DFT results

| compound | symmetry | case | method | remark | result |
|---|---|---|---|---|---|
| titanium antimonide Ti2Sb | P63/mmc | - | r²SCAN+SOC | - | N(E) within ~0.2 eV of EF 1.193 states/eV per atom |
| Ag4TeSe5 | I4/m | - | HSE06 | - | N(E) within ~0.2 eV of EF 0.425 states/eV per atom |
| W3Mo5 | Imm2 | - | HSE06 | - | N(E) within ~0.2 eV of EF 0.403 states/eV per atom |
| merenskyite (PdTe2) | - | under +0.75% shear between [0001] and [1-100] | r²SCAN | - | N(E) within ~0.2 eV of EF 0.467 states/eV per atom; E(ε) − E(0) 0.074 meV atom⁻¹; shearing stress 0.084 GPa |
| intermetallic RuIr3 | Pm-3m | using the ZrIr3 cell parameters | LDA | - | N(E) within ~0.2 eV of EF 1.099 states/eV per atom; average vF 5.896 10⁵ m/s |
| InGa3PNBi2 | Pmm2 | - | r²SCAN | - | N(E) within ~0.2 eV of EF 0.202 states/eV per atom |
| intermetallic Fe2Sn | P63/mmc | - | HSE06 | - | N(E) within ~0.2 eV of EF 0.400 states/eV per atom; spin polarization around the Fermi energy -49.66 %; highest spin magnetic moment among all atomic sites 2.989 μB |
| Ta3Ir2PdGaAl2 | Amm2 | - | LDA | - | N(E) within ~0.2 eV of EF 0.465 states/eV per atom |
| mercury telluride HgTe | P63/mmc | external pressure of 4 GPa | PBEsol | doubtful | N(E) within ~0.2 eV of EF 0.381 states/eV per atom |
| iron boride FeB2 | Pmmn | using the RuB2 cell parameters | PBEsol | - | N(E) within ~0.2 eV of EF 0.357 states/eV per atom |
| intermetallic La2Co4InGa3 | P-4m2 | +0.5% uniaxial strain parallel to [001] | PBEsol | - | N(E) within ~0.2 eV of EF 0.639 states/eV per atom; E(ε) − E(0) 0.094 meV atom⁻¹; uniaxial normal stress (compression negative) 0.493 GPa |
| tin manganese sulfide SnMnS3 | P21/m | - | mBEEF | - | N(E) within ~0.2 eV of EF 0.233 states/eV per atom; spin polarization around the Fermi energy 69.72 %; highest spin magnetic moment among all atomic sites 3.219 μB |